the reaction CHCHC* → CHC* + CH* on Mo(110) by harmonic transition-state theory on rev-vdW-DF2 (remark: this method missed its lab check on barriers) -> 200 °C forward rate constant, log10(k/s⁻¹) 9.2, 300 °C forward rate constant, log10(k/s⁻¹) 9.9, 400 °C forward rate constant, log10(k/s⁻¹) 10.3, common logarithm of the rate constant of the back reaction in s⁻¹ per site, at 300 °C and unit coverages 1.4
the reaction SiHOC(CH3)(CHC(CH3)(O))* → acac* + SiH* on Si-terminated IrSi(011) (axes b < a < c), acac: acetylacetonate by harmonic transition-state theory on RPBE//rev-vdW-DF2 (remark: a much lower path may exist) -> 200 °C forward rate constant, log10(k/s⁻¹) 3.1, 300 °C forward rate constant, log10(k/s⁻¹) 5.1, 400 °C forward rate constant, log10(k/s⁻¹) 6.5, common logarithm of the rate constant of the back reaction in s⁻¹ per site, at 300 °C and unit coverages 12.7